DFT results

[PBE0] GaAlSb2 (No. 156), -4.5% (11-20) biaxial strain: calculated minimum direct band gap = 0.930 eV
[LDA] zinc-blende GaP (F-43m): calculated minimum direct band gap = 1.757 eV [expt.: smallest direct gap = 2.9 eV]
[r²SCAN+rVV10] SnSb2O6 (No. 146), uniaxial strain ε = +1.5% along [11-20]: calculated minimum direct band gap = 2.286 eV
[PBE0+D3(BJ)] BaSrHfTiO6 (Pmmm), -3% uniaxial strain along [001]: calculated minimum direct band gap = 4.635 eV
[PBE] WMoSeTe3 (No. 156), -0.8% (0001) biaxial strain: calculated minimum direct band gap = 0.763 eV
[MS2] Al5As4Sb (No. 160): calculated minimum direct band gap = 1.389 eV
[HSE06] rock-salt YbSe, +3% (001) biaxial strain (remark: 4f levels left out): calculated minimum direct band gap = 3.670 eV
[HSE06] ZrO2 (P42/nmc): calculated minimum direct band gap = 5.871 eV [expt.: ZrO2 (tetragonal, P42/nmc): smallest direct gap = 5.87 eV (film, nanostructure, 5 nm layers in Al2O3 nanolaminate, Al2O3 absorption subtracted, optical transmission and reflection)]